formula & symmetry & system & method & remark & result \\
\hline
Y2CoNi3As4 & C222, no. 21 & Cu_Ni (5-fold site), substituted fraction x = 1/9 & DFT (r2SCAN) & - & density of states within about 0.4 eV of the Fermi level 0.330 states/eV per atom; spin polarisation near the Fermi level 4.09 %; net spin moment of the cell 4.91 μB; largest spin moment on one atom 1.420 μB \\
LaRuIrB2 & I-4m2 & Mn substituting for Ru, 11.1% Mn & hybrid DFT (HSE06) & - & density of states within about 0.4 eV of the Fermi level 0.244 states/eV per atom \\
Au2CuZrTe4 & Fmm2, no. 42 & - & hybrid DFT (HSE06) & doubtful: the cells may differ in a second way, such as a distortion that only some of them made, so their differences needn't come from the stated change & density of states within about 0.4 eV of the Fermi level 0.448 states/eV per atom \\
Nb6MnRh & Pm-3, no. 200 & - & DFT-LDA & - & density of states within about 0.4 eV of the Fermi level 0.960 states/eV per atom \\
Ba2Ag & P31m & - & mBEEF & - & density of states within about 0.4 eV of the Fermi level 1.151 states/eV per atom \\
Ag15In4Sn & P4/mmm, no. 123 & neutral V_In (site 2 of 2), supercell size: 40 atoms & DFT (r2SCAN) & - & density of states within about 0.4 eV of the Fermi level 0.294 states/eV per atom \\
Ir2Zn2Ga & P4/mbm & Sn substituting for Zn, 1 in 12 & optPBE-vdW & - & density of states within about 0.4 eV of the Fermi level 0.323 states/eV per atom \\
CaPtP & P-3m1, no. 164 & - & DFT (r2SCAN) & doubtful & density of states within about 0.4 eV of the Fermi level 0.493 states/eV per atom \\
La4Pt & I4/m, no. 87 & - & DFT (r2SCAN) & doubtful: the average over energy may be far from the value at the Fermi level itself, and can even change the other way & density of states within about 0.4 eV of the Fermi level 1.240 states/eV per atom \\
CrGeO4 & I4_1md, no. 109 & neutral V_Ge, supercell size: 36 atoms & BLYP & - & density of states within about 0.4 eV of the Fermi level 0.239 states/eV per atom; spin polarisation near the Fermi level 78.46 %; net spin moment of the cell 7.999 μB; largest spin moment on one atom 2.060 μB \\
Ag2NiO2 & R-3m, no. 166 & N_O, x_N = 12.5% & WC & - & density of states within about 0.4 eV of the Fermi level 0.399 states/eV per atom; spin polarisation near the Fermi level 17.71 %; largest spin moment on one atom 0.640 μB \\
Ag4Cu3 & R3m, no. 160 & - & DFT-LDA & - & density of states within about 0.4 eV of the Fermi level 0.269 states/eV per atom \\
ScCoGa3 & Pm-3m, no. 221 & Si_Ga (14-fold site), substituted fraction x = 1/18 & DFT (r2SCAN) & - & density of states within about 0.4 eV of the Fermi level 0.434 states/eV per atom \\
Hf3Ta2NbC6 & Pmm2 & - & DFT (r2SCAN) & - & density of states within about 0.4 eV of the Fermi level 0.244 states/eV per atom \\
Ca6Pt5Au & Immm & - & hybrid DFT (HSE06) & - & density of states within about 0.4 eV of the Fermi level 0.185 states/eV per atom \\
Ca2RhPt3Si4 & P-4m2 & neutral Pt vacancy (4-fold site), 40-atom cell & DFT-LDA & - & density of states within about 0.4 eV of the Fermi level 0.428 states/eV per atom \\
AgCuSnTe3 & P2_1/m, no. 11 & neutral V_Cu, supercell size: 24 atoms & DFT (PBEsol) & - & density of states within about 0.4 eV of the Fermi level 0.471 states/eV per atom \\
AgCu4Al3 & Pmma, no. 51 & neutral Al_Ag, supercell size: 32 atoms & DFT (PBEsol) & - & density of states within about 0.4 eV of the Fermi level 0.233 states/eV per atom \\
YAu5 & F-43m, no. 216 & Ni_Au (6-fold site), x_Ni = 20% & r2SCAN+SOC & - & density of states within about 0.4 eV of the Fermi level 0.479 states/eV per atom \\
ZrCu2Ga & P63/mmc & Nb substituting for Zr, 1 in 8 & DFT (r2SCAN) & - & density of states within about 0.4 eV of the Fermi level 0.395 states/eV per atom \\
Y3Pd2In3 & P31m & neutral Y-on-In antisite, 24-atom cell & DFT (PBEsol) & - & density of states within about 0.4 eV of the Fermi level 0.598 states/eV per atom \\
Hf2Zr4CN5 & Pmmm, no. 47 & O_N (site 1 of 3), substituted fraction x = 1/20 & DFT (r2SCAN) & - & density of states within about 0.4 eV of the Fermi level 0.307 states/eV per atom \\
W2MoReS8 & Imm2, no. 44 & Ta_W, substituted fraction x = 1/4 & r2SCAN+rVV10 & doubtful: the average over energy may be far from the value at the Fermi level itself, and can even change the other way & density of states within about 0.4 eV of the Fermi level 0.286 states/eV per atom \\
AgInSe2 & R-3m, no. 166 & C_Se, x_C = 7.14% & DFT (PBEsol) & - & density of states within about 0.4 eV of the Fermi level 0.423 states/eV per atom \\
Co3Al & Fm-3m, no. 225 & - & hybrid DFT (HSE06) & - & density of states within about 0.4 eV of the Fermi level 0.391 states/eV per atom; spin polarisation near the Fermi level -43.67 %; largest spin moment on one atom 2.293 μB \\
Ti3Nb2Al2 & R-3m & - & LAK & - & density of states within about 0.4 eV of the Fermi level 0.937 states/eV per atom \\
CsCl-type CoFe & - & Sc_Co, x_Sc = 3.7% & vdW-DF2 & - & density of states within about 0.4 eV of the Fermi level 0.961 states/eV per atom; spin polarisation near the Fermi level -67.62 %; net spin moment of the cell 116 μB; largest spin moment on one atom 2.752 μB \\
A15 Nb3Pt & Pm-3n, no. 223 & - & LDA+U+SOC & - & density of states within about 0.4 eV of the Fermi level 1.089 states/eV per atom \\
Sr2Cu3NiAs4 & P-4m2, no. 115 & neutral V_As (site 2 of 3), supercell size: 30 atoms & r2SCAN+rVV10 & - & density of states within about 0.4 eV of the Fermi level 0.463 states/eV per atom \\
SrTiSn3 & P6_3/mmc, no. 194 & vanadium substituting for titanium, substituted fraction x = 1/6 & optB88-vdW & - & density of states within about 0.4 eV of the Fermi level 0.593 states/eV per atom \\
Zr2Mo6S15Cl & P1, no. 1 & - & HSE06+D3(BJ) & - & density of states within about 0.4 eV of the Fermi level 0.147 states/eV per atom \\
Ca4MgAu & F-43m & Al substituting for Mg, 1 in 4 & GAM & - & density of states within about 0.4 eV of the Fermi level 0.856 states/eV per atom \\